Computed values

Q: What does MACE-MPA-0+D3(BJ) (machine-learned potential) give for AsSeI in C2/m, No. 12?
A: The heat of formation is -0.37 eV/atom.

Q: What does WC give for AgIn in P6/mmm (remark: doubtful: it includes the strain energy of another functional's geometry)?
A: The heat of formation is 0.00 eV/atom.

Task: estimate the MN15-L result for TiHfS₂Se₂ in P3̄m1, No. 164 ((0001) in-plane biaxial strain of +0.5%) (remark: doubtful: so small a gap may close between the k-points).
Answer: calculated VBM–CBM gap 0.05 eV

Task: estimate the MACE-MPA-0 (machine-learned potential) result for V₄Hf₃N₇ in C2/m, No. 12 (remark: without LO-TO splitting).
Answer: highest optical phonon frequency at Γ 641 1/cm

Q: What does PET-OMat-S (machine-learned potential) give for MoWTl2O8 in Cmmm?
A: The volume per atom is 13.7 Å³ per atom.

Task: estimate the DFT-r2SCAN result for c-zirconia.
Answer: heat of formation -3.75 eV/atom
When ZrO2 (phase not stated) is measured, the formation enthalpy is -1097 kJ/mol (298 K).

Q: What does DFT-PBEsol give for GeSiO₃ in P2/c, No. 13?
A: The electron band mass is 0.97 m0.

Task: estimate the DFT-r2SCAN result for Ti5Si in R32 (at 7.5 GPa).
Answer: N(E) within ~0.2 eV of EF 0.770 states/eV per atom

Task: estimate the DFT-r2SCAN result for Ge₅Si₄C in Imm2, No. 44 ((001) in-plane biaxial strain of +1%).
Answer: N(E) within ~0.2 eV of EF 0.055 states/eV per atom, E(ε) − E(0) 2.053 meV per atom and average in-plane stress (σxx + σyy)/2 (tensile > 0) 1.761 GPa

Task: estimate the DFT-PBEsol result for BiZrLu in P4/nmm, No. 129.
Answer: calculated VBM–CBM gap 0.00 eV

Q: What does DFT-r2SCAN give for Ru₃Pt₅Co₂Si₅ in R3m, No. 160?
A: The crystallographic density Dx is 11.07 g/cm^3, the average nearest-neighbor distance ⟨dNN⟩ is 2.398 angstrom, the lattice parameter a is 3.868 angstrom, the c-axis length is 53.36 angstrom and the average Ru-site bond length (8 nearest neighbors) is 2.544 angstrom.

Q: What does MACE-MPA-0 (machine-learned potential) give for NiCoCaGe₂ in P4₂/mmc, No. 131 (remark: without LO-TO splitting)?
A: The highest optical phonon frequency at Γ is 242 1/cm.

Q: What does DFT-r2SCAN give for SnHfFeLiO₆ in R3, No. 146 (remark: not the ground state)?
A: The magnetization M is 0.50 μB/atom.

Task: estimate the DFT (LDA) result for InCoFeHf in F4̄3m, No. 216.
Answer: N(E) within ~0.2 eV of EF 0.304 states/eV per atom and average vF 2.392 10⁵ m/s

Task: estimate the vdW-DF3-opt1 result for Co₄WNb₅ in P4/mmm, No. 123.
Answer: volume per atom 14.4 Å³ per atom

Q: What does MACE-MPA-0 (machine-learned potential) give for sodium lanthanum oxide (NaLaO₂) in I4₁/amd, No. 141?
A: The heat of formation is -2.83 eV/atom.